compound	symmetry	case	method	remark	calculated lowest direct band-gap energy E_dir [eV]
strontium tellurate	Pbcn	(1 0 0) surface, 8.4 Å thick film	HISS	-	4.061
NbSe2Br2	C2/m	two-dimensional (2D) nanosheet, 2L	HISS+SOC	-	2.404
Y2ScAlO6	P21/c	(0 1 0) surface, 5.5 Å thick film	HSE06 hybrid DFT	-	4.557
potassium hexafluoroarsenate	C2/m	(0 1 0) surface, 11.5 Å thick film	r2SCAN meta-GGA	-	6.644
Zn5S2SeTe2	Cm	(0 1 0) surface, 4.0 Å thick film	HSE12	-	3.887
YTlGeBr6	-	(11-20) film, about 14 Å thick (on the ordered crystal's own axes), with Cl for the outermost Br	DFT-LDA	-	3.307
CsNa2F3	Immm	(0 1 0) surface, 6.9 Å thick film	HSE06 hybrid DFT	-	6.494
Mo5S6Se4	Cm	two-dimensional (2D) nanosheet, layer count 1	HISS	-	2.069
HfTiSSe3	Pm	two-dimensional (2D) nanosheet, layer count 1	HISS+SOC	-	0.915
BaThSb2	R-3m	(11-20) surface, 11.5 Å thick film	r²SCAN+SOC	-	0.157
AlBN2	P-4m2	(100) surface, 7.0 Å film	DFT-LDA	-	2.256
AsSeCl	P63mc	two-dimensional (2D) nanosheet, 3L	DFT-LDA	doubtful: the gap is so narrow that the bands may be crossed or inverted	0.391
calcium tungstate	P2/c	(0 1 0) surface, 17.3 Å thick film	HSE12+SOC	-	5.725
SrPS4	P-1	-	HSE06 hybrid DFT	-	3.555
SrAg2Te2	P-3m1	(11-20) surface, 9.3 Å thick film	HISS	-	2.298
Fr2NiCl6	Fm-3m	(1 1 0) surface, 10.9 Å thick film	HSE06 hybrid DFT	-	1.964